Crystal, System, Functional, Remark, Result
Si(100) 2×1 with both atoms of every dimer bearing one F, "etch step (*Ge)2SiF2 + HF(g) → (*Ge)SiF3 + *GeH (HF breaking the Si-Ge back bond; once the site has reacted with 1 F2; Ge in place of three of the site's Si neighbours), 1.18 nm² cell", rev-vdW-DF2//r2SCAN+rVV10, r2SCAN+rVV10 missed its lab check on barriers, "intrinsic activation energy (relative to the adsorbed reactant) 1.18 eV; ETS − E_separated reactants 0.91 eV; reverse activation barrier, Ea,rev 1.85 eV; overall activation barrier (maximum energy increase from any state to a subsequent one) 1.18 eV"
amorphous HfO2 with 6.7 OH per nm², "reaction Mo(CO)6 → Mo(CO)5* + CO, 1.19 nm² cell", rev-vdW-DF2//r2SCAN+rVV10, r2SCAN+rVV10 missed its lab check on barriers; one patch of a glass that a learned potential made, Ea from the adsorbed state 1.13 eV; energy of the transition state with respect to the separated reactants 0.56 eV
"amorphous Si3N4 with 4.3 NH2 and 4.3 NH per nm², carrying the product of Mo(cht)(CO)3 → Mo(cht)(CO)2* + CO", "reaction Mo(cht)(CO)2* + H2 → Mo(cht)(CO)(H2)* + CO, 1.16 nm² cell", optB88-vdW//r2SCAN+rVV10, not checked against measurements; its edge-sharing tetrahedra may be unusually reactive; one patch of a glass that a learned potential made; the slab has a lower form, Ea from the adsorbed state 2.01 eV; energy of the transition state with respect to the separated reactants 1.91 eV; ΔEr for forming the adsorbed products from the non-interacting reactants 1.34 eV; ΔE_rxn (separated reactants → separated products) 1.56 eV; E_des of the gaseous product 0.22 eV
α-cristobalite SiO2(101) with 4.9 single silanols per nm², "reaction O-SiMe3* + BCl3 → O-BCl2* + SiMe3Cl (inhibitor's displacement; following O-H* + SiMe3(NMe2) → O-SiMe3* + HNMe2; the grafted Si is bonded to one O of the surface), 1.63 nm² cell", ωB97M-V//r2SCAN+rVV10, not checked against measurements, "activation barrier from the adsorbed state 1.74 eV; ETS − E(separated reactants) 1.05 eV; activation energy of the reverse reaction starting from the adsorbed products 1.96 eV; overall barrier height, largest energy difference between any state and a later, higher one, counting desorption 1.74 eV"
otherwise adsorbate-free Si(001) 2×1 surface with one As atom in the subsurface directly under the adsorption site, "reaction Cl* + H* → HCl(g) (recombinative desorption) at neighbouring atoms of two dimers in one row (Si-Cl and Si-H), 2.36 nm² cell", r2SCAN+rVV10, this method missed its lab check on barriers; no saddle was found, forward activation energy 2.92 eV
GaN(0001) under +3.0% lateral strain with an adlayer of hydrogen outside the reaction site, "reaction CH3* + H* → CH4(g) (recombinative desorption) at two neighbouring top atoms (Ga-CH3 and Ga-H), H on three top atoms in four, 1.11 nm² cell", HSE06-D3(BJ)//r2SCAN+rVV10, r2SCAN+rVV10 missed its lab check on barriers, forward activation energy 2.62 eV; activation energy of the reverse reaction starting from the adsorbed products 0.76 eV
a-Si:H with 10 at.% H (H12Si108 model), "reaction Si-H + H2 → Si-H + H2 of one molecule with one Si-H bond, at one 1.5 Å bond picked for a low product, with the attacked Si bonded to 1 H and 3 Si, and the leaving H to 1 Si", r2SCAN on r2SCAN+rVV10 geometries, "barely checked against measurements; a learned potential made the glass; other bonds change too; probably about 0.2 eV too low, to judge by coupled cluster on molecules", Ea (from the molecule's lowest state next to the bond) 2.56 eV
bare monoclinic ZrO2(-111), "ligand transfer O* + SO2Cl2 → O-SO2Cl* + Cl*, which hands Cl to a top Zr atom (originally bonded to 6 O), 1.33 nm² cell", HSE06-D3(BJ)//r2SCAN+rVV10, not checked against measurements, "intrinsic activation energy (relative to the adsorbed reactant) 0.59 eV; ETS − E_separated reactants -0.41 eV; reverse activation barrier, Ea,rev 3.22 eV; overall activation barrier (maximum energy increase from any state to a subsequent one) 0.59 eV"
amorphous Ta2O5 film surface with an areal OH density of 4.7/nm², "reaction O-H* + HfCpCl3 → O-Hf(C5H5)Cl2* + HCl (HfCpCl3 = trichloro(cyclopentadienyl)hafnium), 1.27 nm² cell", HSE06-D3(BJ)//r2SCAN+rVV10, r2SCAN+rVV10 missed its lab check on barriers; includes a surface proton's move; one patch of a glass that a learned potential made; other bonds change too; the slab has a lower form, Ea from the adsorbed state 0.96 eV
Cl-terminated Si(001)-(2×1), "reaction PH3(g) + Cl* → PH2* + HCl(g) (exchange with a surface group; the two bonds swap partners) at a surface Ge atom next to Ge, 2.36 nm² cell", r2SCAN+rVV10, not checked against measurements, activation barrier from the adsorbed state 0.66 eV; ETS − E(separated reactants) 0.53 eV; ΔE‡_rev (referenced to an intermediate) 0.26 eV
hydroxylated α-Al2O3(0001) with 15.3 bridging OH/nm², "reaction O-H* + O-SiHCl2* → (O)2SiHCl* + HCl (later ligand exchange; following O-H* + SiHCl3 → O-SiHCl2* + HCl; the grafted Si is bonded to one O of the surface), 1.37 nm² cell", HSE06-D3(BJ)//r2SCAN+rVV10, r2SCAN+rVV10 missed its lab check on barriers, "forward activation energy 0.42 eV; activation energy of the reverse reaction starting from the adsorbed products 0.15 eV; overall barrier height, largest energy difference between any state and a later, higher one, counting desorption 0.61 eV"
bare (110) face of tungsten, "reaction benzotriazole → C6H4N3* + H* (by C-H scission), 1.13 nm² cell", optB88-vdW//r2SCAN+rVV10, r2SCAN+rVV10 missed its lab check on barriers, Ea from the adsorbed state 0.72 eV; energy of the transition state with respect to the separated reactants -2.70 eV
bare (111) face of copper, "reaction C5H7O2* + H2O → Hacac + OH* at a full inhibitor layer of acetylacetone (enol) (bound by Hacac → C5H7O2* + ½ H2; 2.7 per nm²), 1.48 nm² cell", r2SCAN+rVV10, "this method missed its lab check on layers' densities and losses; from a constrained structure, not a true saddle; includes a rearrangement of the surface", Ea from the adsorbed state 0.68 eV
"TiN(111), with a full layer of O in the places of the next N, and H on one O in three", "reaction O-H* + HfCp2Me2 → O-Hf(C5H5)Me2* + CpH (HfCp2Me2 = bis(cyclopentadienyl)dimethylhafnium), 0.93 nm² cell", r2SCAN+rVV10, this method missed its lab check on barriers; a lower path may exist; a structure isn't fully relaxed; crowded by its periodic images; the path was followed in a higher electronic state; the saddle may be that of another motion, Ea from the adsorbed state 1.80 eV; energy of the transition state with respect to the separated reactants 0.78 eV
a-WO3 with 4.1 OH/nm² (W native oxide model), "reaction butanal → C4H7O* + H* (as an enolate), 1.46 nm² cell", r2SCAN+rVV10, this method missed its lab check on barriers; a lower path may exist; one patch of a glass that a learned potential made, Ea from the adsorbed state 1.30 eV; energy of the transition state with respect to the separated reactants 0.22 eV
otherwise clean Ge(001)-(2×1) surface, "reaction H* + H* → H2(g) (recombinative desorption) at neighbouring atoms of two dimers in one row (Ge-H and Ge-H), 2.56 nm² cell", HSE06-D3(BJ)//r2SCAN+rVV10, r2SCAN+rVV10 missed its lab check on barriers, forward activation energy 1.61 eV; activation energy of the reverse reaction starting from the adsorbed products 0.75 eV